First-principles data

LDA run on Au3AgZn4 (space group R-3m), at 10 GPa finished: calculated VBM–CBM gap = 0.00 eV
TASK run on monoclinic Sr2AuBiO6 (space group C2/m), +0.8% biaxial strain in the (010) plane finished: calculated VBM–CBM gap = 2.01 eV
HSE run on Sr2Au3Ge (space group R-3m) finished: calculated VBM–CBM gap = 0.00 eV
HSE run on orthorhombic ZrTaSi (space group Imma) finished: calculated VBM–CBM gap = 0.00 eV